Computed values

## loss of one H from BH2OC(CH3)(CHC(CH3)(O))* to form BHOC(CH3)(CHC(CH3)(O))* and H* on ruthenium (10-15)
RPBE//rev-vdW-DF2 results
remark: not checked against measurements
reaction energy E_rxn, non-interacting separate adsorbates: -0.40 eV